Simulation summary

[HISS] P_Si + H near the SiO2/Si(001) interface (model 3), 3.4 Å into the Si from interface 1 (remark: one site in one model; shallow levels aren't counted): most stable defect charge state with the Fermi energy at the top of the silicon valence band = 2 e, equilibrium defect charge for the Fermi level at EC of Si = 0.00 e
[RPBE//r2SCAN+rVV10] diamond(111), with one H on each top C atom, etch step (*C)3CH + HF(g) → (*C)3CF + H2(g) (HF replacing H), 0.88 nm² cell (remark: r2SCAN+rVV10 missed its lab check on barriers): E(TS) − E(adsorbed reactants) = 3.40 eV, ΔE‡ measured from the separated reactants = 3.44 eV, Ea,rev (from adsorbed products) = 2.57 eV, effective activation energy Ea,eff (largest rise from any state to any subsequent state, desorption included) = 3.44 eV
[r2SCAN+rVV10] bilayer of H-MoSeTe (Se-Mo-Te from the bottom) in AbA CbC stacking, sites lettered from the bottom, anions in capitals (remark: not checked against measurements): theoretical band-gap energy = 0.78 eV
[r2SCAN] amorphous indium zinc oxide with an atomic In:Zn ratio of 1:2, In atom (with a share of the trapped electrons; neighbours O at 2.16, 2.17, 2.22 and 2.34 Å; nearest metal Zn at 2.80 Å; 1.85 Å from the defect) at an O vacancy holding one H (charge -1; as H on metal; the missing O was bonded to 2 In and 2 Zn; nearest metals In at 1.9 Å, Zn at 2.1 Å, Zn at 2.1 Å, In at 2.2 Å and Zn at 3.5 Å) (remark: such values missed their lab check, which had only other elements; a learned potential made the glass; it may ionize in a larger cell; metals trap two of the electrons, and in HSE06 such forms are almost never as stable as charge +1): nuclear quadrupole interaction constant C_Q(¹¹⁵In) = 173 MHz, electric field gradient asymmetry parameter = 0.55
[rev-vdW-DF2] the reaction Rh(EtCp)(cod)* → Rh(cyclo[C(CHCH3)CHCHCHCH])(cod)* + H* on Rh(211) precovered with 7.9 NH per nm², 1.78 nm² cell, cod: 1,5-cyclooctadiene (remark: this method missed its lab check on clean surfaces' barriers): forward activation barrier from the adsorbed reactant = 0.75 eV
[harmonic transition-state theory on RPBE//rev-vdW-DF2] splitting of surface-bound HCHO into surface-bound CH2 and one O adatom on Ru(0001) with C6H5C2H5 preadsorbed at an areal density of 1.3 nm⁻², 1.59 nm² cell, PhEt: ethylbenzene (remark: any barrier to entering the layer is left out): log10(sr) at 300 °C, with sr the reactive sticking coefficient without blocking by the layer = -7.1
[ωB97M-V//r2SCAN+rVV10] amorphous Si3N4 with 4.3 NH2 and 4.3 NH per nm², etch step (*N)SiF3 + HF(g) + HF(g) → *NH + HF(g) + SiF4(g) (HF breaking the last Si-N back bond, with a second HF as the proton's relay; once the site has reacted with 2 HF), at a site where one Si atom starts bonded to F at 1.58, F at 1.58, F at 1.58, N at 1.67 Å, 1.16 nm² cell (remark: not checked against measurements; a proton is already shared or passed in the adsorbed state; one patch of a glass that a learned potential made; one site of one small amorphous model; the surface is metastable, as it has a lower form): E_ads of both molecules together before reaction (negative if bound) = -1.55 eV
[r2SCAN-D4/SMD//B3LYP-D4] aqueous F⁻/NH4⁺ cleavage of the Ge–Ge bond in GeH(GeH3)2–GeH3, a cluster model for germanium, 3 further explicit waters, etchant at 1 mol/L, its parts already together, an alternative to the lowest path found, direct path with no adduct (remark: this method missed its lab check; a structure keeps a stray imaginary mode; ωB97M-V's barriers for Ge and SiGe are far above those from measured etch rates): free energy of activation ΔG_act (25 °C, max. rise from reactants or any prior minimum) = 156.6 kJ/mol
[r2SCAN+rVV10] charge-neutral 180° DW in monolayer SnS-type SiTe, started on a row with an upper metal, two walls per 10 cells (remark: not checked against measurements; the wall may be at a saddle, and functionals differ widely): wDW from the steepest inter-row gradient = 8.6 Å, max. polar off-centering between DWs divided by the monodomain value = 0.90
[r2SCAN] BAs [F-43m], in tension along [221], other stresses relaxed: strain perpendicular to both the pulling direction and [1-10] at 1% axial extension = -0.2 %, strain perpendicular to both the pulling direction and [1-10] at 2.5% axial extension = -0.4 %, strain perpendicular to both the pulling direction and [1-10] at 5% axial extension = -0.8 %, strain perpendicular to both the pulling direction and [1-10] at 7.5% axial extension = -1.1 %, strain perpendicular to both the pulling direction and [1-10] at 10% axial extension = -1.4 %, strain perpendicular to both the pulling direction and [1-10] at 12.5% axial extension = -1.8 %
[rev-vdW-DF2//r2SCAN+rVV10] HF/fluorinated Y2O3(111) (bixbyite, 3.1 HF per nm² adsorbed on a surface with 3.1 bridging F per nm²), removal of one surface atom as H2O(g), 1.94 nm² cell (remark: not checked against measurements; a rebuilt layer, which a real surface needn't reach; an upper bound): lowest-energy removal cost among the sites examined, any ligands taken off the surface = 1.57 eV
[PBEsol (partly with r2SCAN force constants) + T-matrix and Boltzmann transport] wurtzite gallium mononitride [P63mc, #186], gallium-site palladium (Pd_Ga), neutral, 3 unpaired electrons, 1e20 defects/cm³, averaged over directions (remark: the same calculation in r2SCAN missed its lab check; leaves out scattering by the defect's spin or reorientation): κL reduction at 300 K = 48 %, additional thermal resistivity at 300 K = 4.2 m K/kW